According to DFT (LDA), In3Rh4Sc (space group I4/mmm, #139) has a bulk modulus of 187 GPa. At the r²SCAN+U level, GaMoO3 (space group C2/c, #15) shows a theoretical Eg (direct) of 2.34 eV and a theoretical band gap with SOC of 2.21 eV. According to DFT (r2SCAN), Al2Tc (space group Immm, #71) has a net spin moment of 0.24 μB/atom. According to DFT (r2SCAN), a Cu3Pd4(40-1) slab (space group C2/m, #12) has a WF of 4.92 eV. According to r²SCAN+U, CrNi8O16Zn7 (space group C2/m, #12) has a theoretical band gap Eg of 0.19 eV. At the DFT (r2SCAN) level, BeCu3Se4 (space group I-42m, #121) shows a G-modulus of 21 GPa and a Young's modulus of 58 GPa. According to vdW-DF3-opt2, a NbTa2Te6(20-1) slab (space group C2/m, #12) has a surface formation energy of 0.24 J m-2. According to the study of doping limits (r²SCAN, against HSE06's band edges), Li8Nb7O24Ta (space group R3, #146) has an n-type doping limit (E_CBM − EF) of 0.49 eV and a p-type Fermi level limit above Ev of 2.21 eV.